First-principles data

r²SCAN gives an O atom (bonded to 2 In and 2 Zn; 3.53 Å from the defect) at an O vacancy (charge 0; the missing O was bonded to 1 In and 3 Zn; nearest metals In at 1.7 Å, Zn at 1.8 Å, Zn at 1.9 Å, Zn at 2.3 Å and Zn at 3.4 Å) in amorphous ternary oxide containing indium and zinc in a mole ratio of 1 to 3 (remark: not checked against measurements; a learned potential made the glass; with the core hole its sign may differ) an initial-state chemical shift of the O 1s binding energy from its mean in the defect-free film of -0.06 eV and an O 1s BE shift (initial state only, same atom, defective minus pristine) of -0.12 eV.